{"compound": "(010) P surface", "space_group": "Cmce", "system": "black-phosphorus-type structure, axes a < c < b, 16.0 Å slab, relaxed in the 1×1 cell, cut between atomic planes 3.22 Å apart", "method": "r2SCAN+rVV10", "remark": "may be a surface state", "ionisation potential (vacuum level minus highest occupied level) [eV]": 4.66}
{"compound": "(101̄0) BN surface", "space_group": "P6₃/mmc", "system": "layered hexagonal structure, 17.3 Å slab, cut between atomic planes 1.44 Å apart, with B and N outermost on both sides, reconstructed in a cell of 2.50 × 13.05 Å", "method": "r2SCAN+rVV10", "remark": "the clean faces are a reconstruction, which may need heat to form; may depend on the slab's thickness; the slab may have begun to change phase, so it may depend on the thickness; may be a surface state", "ionisation potential (vacuum level minus highest occupied level) [eV]": 6.32}
{"compound": "C", "space_group": "Fd3̄m", "system": "(111) cleavage with H occupying interstitial sites on the fracture plane, H sheet density 36.48 nm⁻² (2 per primitive in-plane cell), no net charge, cleaved between atomic layers 1.54 Å apart, then relaxed with H on the surface", "method": "DFT (r2SCAN)", "remark": "may be a surface state", "vacuum-referenced binding energy of the highest occupied state of the H-bearing face [eV]": 3.61}